Simulation summary

Pd2SbTe2 in P63/mmc, #194 | r²SCAN | net magnetic moment 0.00 μB per atom
Mg14Cd6Zn14TeSe35 in Cm, #8 | HSEsol | net magnetic moment 0.00 μB per atom